First-principles data

We ran DFT (PBEsol) on LiRuGa2 (Fm-3m, #225) (remark: not checked against measurements) and found that its ballistic conductance per area (across the (001) plane) is 0.873 ×10¹⁵ S/m², its ballistic conductance per area (across the (110) plane) is 0.867 ×10¹⁵ S/m², its ballistic conductance per area (across the (111) plane) is 0.861 ×10¹⁵ S/m² and its ballistic conductance per area (mean over all planes) is 0.870 ×10¹⁵ S/m². We ran hybrid DFT (HSE06) on Lu3Ge4 (Cmcm, #63) (r2SCAN structure, axes a < b < c) and found that its ballistic conductance per area (across the (111) plane) is 0.307 ×10¹⁵ S/m². When NaCl-type InTe (r2SCAN structure) is calculated with r2SCAN with spin–orbit coupling (remark: without dispersion, so weakly bound layers or chains may lie too far apart), the ballistic conductance per area (across the (001) plane) is 0.554 ×10¹⁵ S/m², the ballistic conductance per area (across the (110) plane) is 0.623 ×10¹⁵ S/m² and the ballistic conductance per area (across the (111) plane) is 0.644 ×10¹⁵ S/m². When K2Cu5Te5 (Cmcm, #63) (r2SCAN structure, axes a < b < c) is calculated with LAK (remark: without dispersion, so weakly bound layers or chains may lie too far apart), the ballistic conductance per area (across the (111) plane) is 0.262 ×10¹⁵ S/m².